Simulation summary

| compound | symmetry | method | remark | energy of mixing from BaMg and BaCd in the Pmma structure [meV/atom] |
|---|---|---|---|---|
| cubic ordered BaMg0.75Cd0.25 | Im-3m, #229 | DFT-LDA | doubtful: it includes the strain energy of another functional's geometry | 4.590 |
| cubic ordered BaMg0.25Cd0.75 | Im-3m, #229 | DFT-LDA | doubtful: it includes the strain energy of another functional's geometry | 4.455 |